ZrTaNb2N4 in Pmm2 by r²SCAN -> volume 11 Å^3/atom
W2Mo2S3Se5 in Pm by MACE-MPA-0+D3(BJ) (machine-learned potential) -> volume 20 Å^3/atom
Mo4Se5Te3 in P3m1 by PBE+D3(BJ) -> volume 21 Å^3/atom
TaTi5C4Si2 in P-3m1 by DFT-LDA -> volume 12 Å^3/atom